Computed values

The (331) surface of W3Al in Fm-3m was studied in r²SCAN, where its surface energy equals 2.83 J/m².
a hafnium oxysulfide(221) slab in P2_13, no. 198 was studied in r²SCAN, where its surface energy equals 1.01 J/m².
The (100) surface of Mg2HgZnTe4 in I-4 was studied in r2SCAN+rVV10, where its surface energy equals 0.55 J/m².
a Cu2ZnGaSi2P3S3(031) slab in P2, no. 3 was studied in r2SCAN+rVV10 (remark: may be polar), where its surface energy equals 1.06 J/m².
Within r2SCAN+rVV10, a CsBaAsSe4(210) slab in Pnma, no. 62 is found to have a surface energy of 0.31 J/m².
a LiMnIr6(021) slab in Pmmm, no. 47 was studied in r²SCAN, where its surface energy equals 2.10 J/m².
Within r²SCAN, the (10-10) surface of hexagonal diamond Si in P63/mmc is found to have a surface energy of 1.36 J/m². Measurements on Si (Fd-3m) find a surface energy of 1.23 J/m² ({111} implied).
a LiLa3Y3Al3Se14(110) slab in P1, no. 1 was studied in r2SCAN+rVV10 (remark: perhaps lowered by a distortion), where its surface energy equals 0.68 J/m².
The (110) surface of CaPdSi3 in I4mm was studied in r²SCAN, where its surface energy equals 0.95 J/m².
The (012) surface of MgFe2PdO6 in Pna21 was studied in r2SCAN+U (remark: may be polar), where its surface energy equals 1.23 J/m².
a SbTe5(001) slab in P2/m, no. 10 was studied in r2SCAN+rVV10, where its surface energy equals 0.47 J/m².
a Tl2MgNiAl14F48(01-12) slab in R3m, no. 160 was studied in r²SCAN, where its surface energy equals 0.82 J/m².
Within PBEsol, a CoAl2(110) slab in Fm-3m, no. 225 (no spin) is found to have a surface energy of 1.73 J/m².
a Zn7(CN2)6(OH)F(712) slab in Imm2, no. 44 was studied in r2SCAN+rVV10, where its surface energy equals 0.81 J/m².
Within r²SCAN, the (001) surface of HfTeO5 in C2/c is found to have a surface energy of 1.21 J/m².
a SnGeSeS(010) slab in Pmc2_1, no. 26 was studied in r2SCAN+rVV10, where its surface energy equals 0.37 J/m².
The (103) surface of Li2PtO3 in Fddd was studied in r²SCAN, where its surface energy equals 1.39 J/m².
Within r²SCAN, a ZnBeTe2(100) slab in Pna2_1, no. 33 is found to have a surface energy of 0.33 J/m².
Within r²SCAN, the (110) surface of MnGeP2 in I-42d is found to have a surface energy of 0.89 J/m².
a MgRhIn(105) slab in I4mm, no. 107 was studied in r²SCAN, where its surface energy equals 0.99 J/m².
Within r²SCAN, a spinel cadmium aluminate(110) slab is found to have a surface energy of 1.62 J/m².
Within r²SCAN, a lutetium oxyhydride(110) slab in F-43m, no. 216 is found to have a surface energy of 1.09 J/m².
a Ba4PtSb2(312) slab in I-42d, no. 122 was studied in r2SCAN+rVV10, where its surface energy equals 0.64 J/m².
The (112) surface of CsK8Br in I4/mmm was studied in r2SCAN+rVV10, where its surface energy equals 0.15 J/m².